Crystal  Symmetry  System  Method  Remark  Surface energy [J/m²]
Er2 Ga2 Mg1 (001) surface  P4/mbm, no. 127  -  r2SCAN  -  1.47
Pd2 Si2 Sr1 (112) surface  I4/mmm, no. 139  -  r2SCAN  -  0.99
MoPt2-type VPt2  Immm  (001) surface  r2SCAN  -  2.19
As2 Ni1 Th1 (101) surface  P4/nmm, no. 129  -  r2SCAN  perhaps lowered by a distortion  1.07
cubic BaNbO<sub>3</sub> (210) surface  -  -  r2SCAN  -  1.46
ZnSc3N2  P63/mmc  (10-10) surface  r2SCAN  -  1.21
Bi1 O2 Pr2 (105) surface  I4/mmm, no. 139  -  r2SCAN  perhaps lowered by a distortion  0.95
Ti6Ge2C  P-3m1  (01-13) surface  r2SCAN  -  1.85
Au1 Cu5 (131) surface  Cmmm, no. 65  -  r2SCAN  -  1.38
FeB<sub>2</sub> (iron diboride)  Pnma, no. 62  (210)-oriented surface, no spin  r2SCAN  -  2.77
Ag1 Al1 Cd1 Te3 (105) surface  I-42d, no. 122  -  r2SCAN  perhaps lowered by a distortion  0.33
BeGeAs2  I-42d  (116) surface  r²SCAN+rVV10  -  1.15